{"compound": "Cs2GeCl6", "space_group": "Fm-3m", "method": "r2SCAN meta-GGA", "mean electronic relative permittivity": 2.755, "long-wavelength refractive index (mean over directions)": 1.660, "birefringence (extraordinary less ordinary index)": 0.000, "experiment": "refractive index 1.68 (I1_1, at 589 nm)"}
{"compound": "Ba2CaWO6", "space_group": "C2/m", "system": "-1% uniaxial strain along [001]", "method": "r2SCAN meta-GGA", "lowest optical phonon at the zone centre (negative if imaginary) [cm⁻¹]": -26.19, "mean electronic relative permittivity": 4.180, "long-wavelength refractive index (mean over directions)": 2.045}
{"compound": "Li₂AgF₃", "space_group": "Immm, #71", "method": "r2SCAN meta-GGA", "lowest optical phonon at the zone centre (negative if imaginary) [cm⁻¹]": -197.1, "mean electronic relative permittivity": 2.628, "long-wavelength refractive index (mean over directions)": 1.621}
{"compound": "Ti₂Ni₂Cu₂InAl", "space_group": "P4̄m2, #115", "method": "DFT (PBEsol)", "resistivity at 300 K [μΩ cm]": 36.3}